According to PET-OMAD-S (machine-learned potential), Ga3Ca2Si (Cm) has a modulus of rigidity (Hill average) of 25.79 GPa, a polycrystalline Young's modulus (Hill) of 66.76 GPa, a Poisson's ratio from the Hill-averaged bulk and shear moduli of 0.294, a polycrystalline longitudinal sound velocity of 4.492 km s⁻¹, a transverse acoustic velocity v_T in polycrystalline form of 2.425 km s⁻¹ and a Debye temperature Θ_D from the average sound velocity of 296.8 K. At the MACE-MPA-0 (machine-learned potential) level, Ti2W2C3 (C2/m) shows a modulus of rigidity (Hill average) of 134.9 GPa, a polycrystalline Young's modulus (Hill) of 344.0 GPa, a Poisson's ratio from the Hill-averaged bulk and shear moduli of 0.275, a polycrystalline longitudinal sound velocity of 6.470 km s⁻¹, a transverse acoustic velocity v_T in polycrystalline form of 3.605 km s⁻¹ and a Debye temperature Θ_D from the average sound velocity of 530.8 K. According to PET-OMat-S+D3(BJ) (machine-learned potential), vacancy-ordered double perovskite cesium zirconium bromide (Fm-3m) has a modulus of rigidity (Hill average) of 5.84 GPa, a polycrystalline Young's modulus (Hill) of 15.34 GPa, an elastic stiffness constant C11 of 18.76 GPa, an elastic stiffness constant C12 of 11.07 GPa, an elastic stiffness constant C44 of 7.74 GPa and a Poisson's ratio from the Hill-averaged bulk and shear moduli of 0.312. At the PET-MAD-S 1.6 (machine-learned potential) level, AlIn2Ca3 (P4/mmm) shows a modulus of rigidity (Hill average) of 23.00 GPa, a polycrystalline Young's modulus (Hill) of 56.98 GPa, an elastic stiffness constant C11 of 48.65 GPa, an elastic stiffness constant C12 of 29.55 GPa, an elastic stiffness constant C13 of 30.67 GPa and an elastic stiffness constant C33 of 47.78 GPa. According to MACE-MPA-0 (machine-learned potential), Zn2SrK2S4 (C2/m) has a modulus of rigidity (Hill average) of 11.85 GPa, a polycrystalline Young's modulus (Hill) of 30.22 GPa, a Poisson's ratio from the Hill-averaged bulk and shear moduli of 0.275, a polycrystalline longitudinal sound velocity of 3.583 km s⁻¹, a transverse acoustic velocity v_T in polycrystalline form of 1.995 km s⁻¹ and a Debye temperature Θ_D from the average sound velocity of 222.3 K. According to Stillinger-Weber (force field), Hg4SSe2Te (Pmm2) has a modulus of rigidity (Hill average) of 18.12 GPa, a polycrystalline Young's modulus (Hill) of 48.70 GPa, a Poisson's ratio from the Hill-averaged bulk and shear moduli of 0.344, a polycrystalline longitudinal sound velocity of 3.061 km s⁻¹, a transverse acoustic velocity v_T in polycrystalline form of 1.493 km s⁻¹ and a Debye temperature Θ_D from the average sound velocity of 163.3 K. At the SevenNet-0 (machine-learned potential) level, Al4InBSb6 (P3m1) shows a modulus of rigidity (Hill average) of 12.09 GPa, a polycrystalline Young's modulus (Hill) of 33.46 GPa, an elastic stiffness constant C11 of 66.84 GPa, an elastic stiffness constant C12 of 36.18 GPa, an elastic stiffness constant C13 of 37.20 GPa and an elastic stiffness constant C33 of 78.78 GPa. According to r²SCAN, lanthanum niobate (P2/c) has a modulus of rigidity (Hill average) of 57.96 GPa, a polycrystalline Young's modulus (Hill) of 153.3 GPa, a Poisson's ratio from the Hill-averaged bulk and shear moduli of 0.323, a polycrystalline longitudinal sound velocity of 6.100 km s⁻¹ and a transverse acoustic velocity v_T in polycrystalline form of 3.121 km s⁻¹.